Formula & Symmetry & Case & Theory & Result & experiment \\
\hline
rhombohedral Sn9Si & R3m, rhombohedral & - & GGA-PBEsol & density 5.469 g cm⁻³; mean nearest-neighbor separation 2.757 angstrom; lattice constant a 4.547 angstrom; lattice parameter c 55.79 angstrom; ⟨dNN⟩ (Sn site, 4-fold coordination) 2.797 angstrom & - \\
hexagonal PbGe2C & P-6m2, hexagonal & - & GGA-PBE & density 6.965 g cm⁻³; mean nearest-neighbor separation 2.204 angstrom; lattice constant a 3.929 angstrom; lattice parameter c 13.00 angstrom; ⟨dNN⟩ (Pb site, 3-fold coordination) 2.403 angstrom & - \\
tetragonal Sr2FeO3Cl & P4/nmm, tetragonal & spins alternating (100) planes & GGA-PBEsol & density 4.856 g cm⁻³; mean nearest-neighbor separation 2.243 angstrom & - \\
GaB5N5P & P3m1 & - & r2SCAN+D3(BJ) & density 3.358 g cm⁻³; mean nearest-neighbor separation 1.623 angstrom; lattice constant a 2.602 angstrom; lattice parameter c 18.95 angstrom; ⟨dNN⟩ (Ga site, 3-fold coordination) 1.890 angstrom & - \\
graphite (carbon) & P6_3/mmc, hexagonal & - & rVV10 & density 2.239 g cm⁻³; mean nearest-neighbor separation 1.426 angstrom; lattice constant a 2.470 angstrom; lattice parameter c 6.743 angstrom; shortest C nearest-neighbor distance 1.426 angstrom & density 3.52 g/cm³ (hexagonal diamond (lonsdaleite, 2H), theoretical density from lattice constants), a = 2.461, c = 6.708 Å (graphite, 300 K, pyrolytic graphite) \\
Ga4NPAs2 & Aem2 & - & GGA-PBEsol & density 5.291 g cm⁻³; mean nearest-neighbor separation 2.149 angstrom; lattice constant a 7.539 angstrom; lattice parameter b 7.537 angstrom; lattice parameter c 10.46 angstrom & - \\
pyrite-type platinum diphosphide & - & - & GGA-PBEsol & density 9.247 g cm⁻³; mean nearest-neighbor separation 2.254 angstrom; lattice constant a 5.694 angstrom; ⟨dNN⟩ (P site, 4-fold coordination) 2.338 angstrom & density 9.01 g/cm³ (298 K), a = 5.697 Å (pyrite type) \\
orthorhombic TiTaWAl9 & Fmm2, orthorhombic & - & GGA-PBE & density 5.818 g cm⁻³; mean nearest-neighbor separation 2.696 angstrom; lattice constant a 5.420 angstrom; lattice parameter b 8.492 angstrom; lattice parameter c 16.26 angstrom; ⟨dNN⟩ (W site, 12-fold coordination) 2.810 angstrom & - \\